Crystal & Symmetry & Functional & Result \\
\hline
K2MnCl2F4 & I4/mmm & r²SCAN+U & conduction-band effective mass parallel to the ab plane 8.8 m₀; electron effective mass m$_{e}$* along the c direction 0.77 m₀ \\
K$_{3}$Pb$_{2}$TaS$_{6}$ & C2/m, No. 12 & r²SCAN+rVV10 & electron effective mass along [100] 2.3 m₀; electron effective mass along [010] 2.8 m₀; electron effective mass perpendicular to the ab plane 4.1 m₀ \\